First-principles data

Compound  Symmetry  Method  Remark  Result
MnCr₂GeS₆  R3  r²SCAN  -  volume 17.7 Å³/atom
Y₈BiAs₃Te₄  R3̄m  r2SCAN+rVV10  -  band centre from the Fermi level (filled shells, Te 5p) -4.18 eV
SrEuAu2Sb2  P-3m1  r2SCAN+rVV10  -  sunlight absorbed by an opaque piece 55 %; daylight through a 10 nm film 19 %; width of hyperbolic range 0.00 eV; mean interband ε2 from 800 to 2500 nm 11
Y₃Ir₄Ge₁₃  Pm3̄n  r²SCAN  -  mean Bader charge (Y) 1.76 e; mean Bader charge (Ir) -1.20 e; mean Bader charge (Ge) -0.04 e
V₂Mo  I4/mmm  r²SCAN  elastically unstable  elastic constant (C11) 324 GPa; elastic constant (C12) 158 GPa; elastic constant (C13) 158 GPa; elastic constant (C33) 335 GPa; elastic constant (C44) -4.3 GPa; elastic constant (C66) 1.2 GPa
Sc6As3P2Se  C2/m  r²SCAN  -  elastic constant (C11) 208 GPa; elastic constant (C12) 37.9 GPa; elastic constant (C13) 40.7 GPa; elastic constant (C22) 180 GPa; elastic constant (C23) 68.9 GPa; elastic constant (C33) 175 GPa
LiCa₃RuO₆  R3̄c  r²SCAN  -  mean electron mass 4.80 m_e
MgNiO₂  I4₁/amd  HSE06  -  calculated band gap 5.00 eV
MoPd₈Pt₂  P1̄  r²SCAN  -  electrons per atom (filled shells, Mo 4d) 4.9; band centre from the Fermi level (filled shells, Mo 4d) -3.24 eV; electrons per atom (filled shells, Pd 4d) 9.2; band centre from the Fermi level (filled shells, Pd 4d) -2.90 eV; electrons per atom (filled shells, Pt 5d) 9.0; band centre from the Fermi level (filled shells, Pt 5d) -3.17 eV
Ca₂CoGa₂  C2/m  r²SCAN  -  elastic constant (C44) 34.9 GPa; elastic constant (C55) 26.1 GPa; elastic constant (C66) 36.2 GPa; elastic constant (C15) -7.8 GPa; elastic constant (C25) 6.4 GPa; elastic constant (C35) -6.8 GPa
PbInMoF₆  P3̄1c  r2SCAN+U  -  electron density of states mass 1.7 m_e; effective density of conduction states at 300 K 5.5e+19 per cm³; distance to the next conduction band of its spin 0.00 eV; distance to the conduction bottom of the other spin 0.14 eV; hole mass 5.0 m_e; hole density of states mass 5.7 m_e
Hf3Zr3AuSb2  P-62m  r²SCAN  -  colour CIELAB (L*) 78; colour CIELAB (a*) -3; colour CIELAB (b*) 5; colour CIELAB (C*) 5